Calculated properties

According to r2SCAN+rVV10, the band of the bend of SiH bonded to two N and O (the higher in wavenumber of 2 such; one mode per cell) at the reacting site after the step O-SiMe3* + SiH(NMe2)3 → O-SiH(NMe2)2* + SiMe3(NMe2) (earlier: SiMe3(NMe2) binds at O-H and loses NMe2 as HNMe2) on α-cristobalite SiO2(101) with 4.9 single silanols per nm² (1.6 nm² cell) (remark: not checked against measurements; the product may have lower forms) has an IR intensity per cell with the field normal to the surface of 5.3 km/mol.
At the rev-vdW-DF2 level, the band of the symmetric Ge-H stretch of GeH2 bonded to two Ge (one mode per cell) at the reacting site after the step Ge2H6(g) → Ge2H5* + H* (at the two atoms of one dimer (bare Si and bare Ge)) on Si(001)-2×1 with adsorbed H on all spectator sites (cell area 2.4 nm²) (remark: not checked against measurements; the product may have lower forms) shows an IR intensity per cell with the field normal to the surface of 16 km/mol.